At the HSE06 on r2SCAN geometries level, an In atom (neighbours O at 2.07, 2.07, 2.12, 2.13 and 2.20 Å; nearest metal Zn at 3.18 Å; 5.12 Å from the defect) at an O vacancy (charge +1; the missing O was bonded to 2 Ga and 1 Zn; nearest metals Ga at 1.1 Å, Ga at 2.1 Å, Zn at 2.4 Å, Zn at 3.1 Å and Zn at 3.6 Å) in amorphous In-Ga-Zn oxide (In:Ga:Zn = 1:3:6) (remark: a learned potential made the glass; this form is never the stable one in HSE06) shows a s-projected atomic spin population (PAW sphere) of 0.001 electrons, a l = 1 projected spin population in the atom's PAW augmentation sphere of 0.001 electrons and a net spin of d character in the atom's projector augmented-wave sphere of 0.001 electrons.